First-principles data

Cr₃Al₂C in P4₁32 | r²SCAN | V/N 12.1 Å3/atom
TiCo₃B in P4/mbm | r²SCAN | V/N 10.4 Å3/atom
disilicon tritelluride in R3̄ | rev-vdW-DF2 | V/N 32.2 Å3/atom
Mn₂PdBi₂ in Cm | r²SCAN+rVV10 | V/N 22.6 Å3/atom
Au2SbI in P-3 | r²SCAN+rVV10 | V/N 28.6 Å3/atom
RhV2O5 in P1 | r²SCAN+U | V/N 10.4 Å3/atom
FeCo₄Pt₂Ga in Amm2 | r²SCAN | V/N 12.6 Å3/atom
Ni3Pd6Sb in P4/nmm | r²SCAN | V/N 14.3 Å3/atom
Ba₅CuC₂O₂ in Pm | r²SCAN | V/N 29.2 Å3/atom
Li3PbTe in R-3m | r²SCAN+rVV10 | V/N 24.0 Å3/atom
HfOs₃B in Pm3̄m | GGA-PBEsol | V/N 13.8 Å3/atom
Al₂TiS₄ in C2 | r²SCAN+rVV10 | V/N 17.4 Å3/atom